HSE06 predicts that interstitial O near the interface of amorphous Al2O3 on bixbyite In2O3(001) (0.0 Å into the amorphous Al2O3 from interface 2, bonded to 2 Al + 1 O at charge +2, bonded to 4 In at charge -2) (remark: one site in one model; a metastable level; not converged with the cell's size; this method missed its lab check; includes rebonding) has an offset ΔQ of the potential energy minima in the configuration coordinate diagram, +2/+1 of 5.0 amu^½ Å.

ωB97X-D3(BJ) predicts that the bimolecular gas-phase abstraction step H + Al(C<sub>2</sub>H<sub>5</sub>)<sub>3</sub> → Al(CH<sub>3</sub>CH)(C<sub>2</sub>H<sub>5</sub>)<sub>2</sub> + H<sub>2</sub> has a reaction entropy ΔS<sub>r</sub> (298 K, 1 bar) of 26.0 J/(mol K) and a ZPE contribution to the enthalpy of reaction of -6.4 kJ mol⁻¹.

HSE06 on r²SCAN+rVV10 geometries predicts that bilayer PbBr<sub>2</sub> with CdI<sub>2</sub>-type layers stacked antiparallel in AbC AcB order (site letters run upward through the stack, cations lowercase and anions uppercase) (remark: not checked against measurements) has a VBM energy at K with the top-side vacuum level set to zero of -7.599 eV, a VBM weight on layer 1 from the bottom of 3 %, a VBM weight on layer 2 from the bottom of 97 %, a conduction band edge at Γ with respect to the vacuum level above the slab of -4.008 eV, a CBM weight on layer 1 from the bottom of 64 % and a CBM weight on layer 2 from the bottom of 36 %.

LC-ωPBE-D3(BJ)/SMD//B3LYP-D4 predicts that scission of the Zn-O bond of Zn(OH)(H<sub>2</sub>O)<sub>2</sub>-OSn(OH)<sub>3</sub> by oxalic acid in aqueous medium, with Zn(OH)(H<sub>2</sub>O)<sub>2</sub>-OSn(OH)<sub>3</sub> a cluster model of an oxide of In, Ga, Zn or Sn such as IGZO or ITO (3 additional explicit water molecules, 1 M etchant, pathway in which the metal first binds the incoming group) (remark: this method missed its lab check; the metal has fewer neighbors than in many solids, so may react far more easily than its film; the metal may hold too few waters; ωB97M-V's barriers on metals are below measured ones; forms with a further bridge, which can be much lower, were left out) has a maximum Gibbs energy rise from the reactants or any minimum to a later transition state at 25 °C of 13.2 kJ mol⁻¹ and a decadic logarithm of the Eyring–Polanyi rate per bond in s⁻¹ at 25 °C with etchant at 1 mol dm⁻³ of 10.5.

LAK ΔSCF on r²SCAN geometries predicts that a Hf atom (bonded to 6 O at 2.04 to 2.50 Å and 1 N at 2.22 Å; bonded to the added N; 3.0 Å into the amorphous HfO2 from the electrode's outer plane) at interstitial N (0.9 Å outside the electrode's outer plane) in a stack of amorphous HfO2 between Pt(111) electrodes (remark: atoms' shifts narrowly missed their lab check; one small model of the interface; the stack has a lower, rebuilt form; the frozen core made Hf's shifts 21% too large in test molecules) has a Hf 4f core-level shift (CLS) referenced to the same atom in the defect-free cell of -0.28 eV.

r²SCAN on r²SCAN+rVV10 geometries predicts that an O atom (in C4H13HfO4; bonded to C and Hf; one of 3 alike) of reacted Hf(OMe)4 (turned into C4H13HfO4 (with H from the slab, on O)) on amorphous SiO2 with 2.1 OSiMe3 and 2.1 OH per nm² (coverage 0.69 per nm²) (remark: one small patch, and a learned potential made the glass; the surface is metastable, as it has a lower form; other products may be lower) has a net Bader charge of the oxygen atom in the ground state of -1.22 e, a net Bader charge of the core-ionized oxygen atom, core-hole charge included of -0.70 e, an adsorbate's uptake of Bader electrons in response to core ionisation (overstates the charge transfer) of 0.12 and a spread of the O 1s initial-state shifts across like atoms (highest minus lowest) of 0.40 eV.

HISS predicts that O_i in a-Ga-Zn-O (Ga:Zn = 1:2) (peroxide site (stable at charge 0), O(1) coordinated by Zn 1.96 Å, Ga 1.98 Å, O(2) by Ga 1.89 Å, Zn 2.08 Å) (remark: a learned potential made the glass; not checked against measurements, and a related check on crystals missed; one site in one model) has a charge-state transition level (0/2−) under the CBM of 2.11 eV and a charge-state transition level (0/2−) referenced to the VBM of 1.55 eV.

r²SCAN+rVV10 predicts that initially clean Ta(110) after adsorption of 19.6 Cl atoms per nm² (surface unit cell of 0.92 nm²) (remark: a rebuilt layer, which a real surface needn't reach; from a provisional projection) has an average ICOHP of the Cl-Ta bonds for added Cl coordinated to 1 Ta of -5.75 eV and a mean BO(Cl–Ta) by ICOBI, added Cl bonded to 1 Ta of 1.05.

transition-state theory with Eckart tunneling on PBE0-D3(BJ)//ωB97X-D3(BJ) gives the gas-phase reaction MoOF4 + SiCl(OSiH3)3 → MoOClF3 + SiF(OSiH3)3 (second reactant: a molecular model of a chloride; surface modeled: silica) (remark: not checked against measurements) a log₁₀[k<sub>∞</sub>(100 °C)/(cm³ molec⁻¹ s⁻¹)] of -25.4, a log₁₀[k<sub>∞</sub>(200 °C)/(cm³ molec⁻¹ s⁻¹)] of -23.4, a log₁₀[k<sub>∞</sub>(300 °C)/(cm³ molec⁻¹ s⁻¹)] of -22.1 and a log₁₀[k<sub>∞</sub>(400 °C)/(cm³ molec⁻¹ s⁻¹)] of -21.1.

PBE0-D3(BJ)/SMD//B3LYP-D4 gives the aqueous cleavage of the Ti-N bond of Ti(OH)3-NHTi(OH)3 (a cluster model of the oxidised surface of a nitride of Ti) by HF2⁻ with NH4⁺ (via initial addition of the incoming ligand to the metal, 1 M etchant as a preformed complex, 3 added explicit waters) (remark: this method missed its lab check; includes the metal's uptake of water; the metal may hold too few waters; forms with a further bridge, which can be much lower, were left out) a Gibbs free energy of the reactant complex relative to the separated reactants at 25 °C of -15.6 kJ mol⁻¹, a free energy of the Ti–F bond-forming transition state TS1 relative to the isolated reactants at 25 °C of -0.1 kJ mol⁻¹, a relative Gibbs energy of intermediate 1 (bond intact, new group other than H2O on the metal center, 25 °C, separated reactants = 0) of -52.9 kJ mol⁻¹, a free energy of the second transition state (formation of the Ti–F bond) relative to the isolated reactants at 25 °C of -27.6 kJ mol⁻¹, a Gibbs energy of the 2nd intermediate with respect to the infinitely separated reactants at 25 °C (bond retained, new group other than water coordinated to the metal) of -64.8 kJ mol⁻¹ and a Gibbs free energy of the product complex relative to the separated reactants at 25 °C of -120.3 kJ mol⁻¹.

ωB97M-V/SMD//B3LYP-D4 predicts that the first intermediate in the aqueous oxidation of the Si-Si bond of SiF3-SiH2PH2 (a cluster model of phosphorus-doped silicon) by H2O2 (3 further explicit waters, etchant at 1 mol/L, multistep oxidation; at this point: adduct) has a Wiberg bond order between the central Si and the leaving Si of 0.89, a net atomic charge of the silicon centre from intrinsic atomic orbitals of 1.64 e, a partial charge on the leaving silicon from intrinsic atomic orbital analysis of 0.30 e and a new-bond Si–O Wiberg index of 0.33.

HSE06 ΔSCF on r²SCAN geometries predicts that an Y–Na defect pair (Y<sub>Sn</sub>–Na<sub>Sn</sub>) in alpha-tin monoxide (P4/nmm) (charge 0, atom: Y with 4 O at 2.16 to 2.24 Å, part of the defect) (remark: such values missed their lab check, which had only other elements) has an Y 3d binding energy minus that of yttrium substituting for tin in charge state +1 of -0.37 eV.

HSE06 on r²SCAN geometries gives a Ga atom (bonded to 4 O; 3.43 Å from the defect) at an O vacancy holding one H (charge +1; as H on metal; the missing O was bonded to 2 Ga and 1 Zn; nearest metals Ga at 1.7 Å, Ga at 1.7 Å, Zn at 2.6 Å, Ga at 3.5 Å and Zn at 3.5 Å) in amorphous In-Ga-Zn oxide (In:Ga:Zn = 2:3:1) (remark: such values missed their lab check; a learned potential made the glass; includes a lasting rearrangement of the glass) a gallium-71 quadrupolar coupling C_Q of 13.6 MHz.

r²SCAN+rVV10 on rescaled rev-vdW-DF2 geometries gives B diffusion into the Rh(100) surface (B at 1.7 at./nm², from its strongest binding site on the surface to its strongest within 2.15 Å below it) (remark: not checked against measurements) an overall energy barrier without zero-point correction of 1.41 eV.

LAK on r²SCAN geometries predicts that MgZnO<sub>2</sub> (Pmc21) with Ce replacing 6.25% of the Mg atoms, i.e. 1.3×10²¹ Ce atoms per cm³ (periodically doped ordered alloy, neutral impurities, r2SCAN cell parameters from before doping, excluding SOC) (remark: not checked against measurements) has a Ce character of the CBM of 3.6 % and an E<sub>c</sub>(minority spin) − E<sub>c</sub>(majority spin) of 0.019 eV.

DD-PBE0 on HSE06 geometries gives a N–Ta defect pair (N<sub>i</sub>–Ta<sub>Hf</sub>) in monoclinic hafnium oxide (P2<sub>1</sub>/c) (charge -3, spin 1/2, about C1 symmetry, nucleus: Hf with 7 O at 2.03 to 2.60 Å and 1 N at 2.23 Å, 3.42 Å from the atom with the most spin) (remark: hardly checked against measurements for such a metal; the isotropic part lacks core polarization) a ¹⁷⁷Hf isotropic hyperfine parameter a<sub>iso</sub> of 95.2 MHz and a ¹⁷⁷Hf anisotropic hyperfine parameter b (A∥ = a + 2b) of -0.92 MHz.